Ga vacancy plus 2 H near the interface of Al<sub>2</sub>O<sub>3</sub> on GaN(0001), 3.4 Å inside GaN from interface 1, Al<sub>2</sub>O<sub>3</sub>/GaN on the (0001) Ga face | HSE06 hybrid DFT (remark: one site in one model; the defect moves or rebonds away from this site; includes a wider rearrangement of the stack; not checked against measurements) | binding energy (positive if bound) relative to 2 separate atoms of interstitial H 5.1 Å into the GaN (Fermi level at mid-gap of GaN): 6.16 eV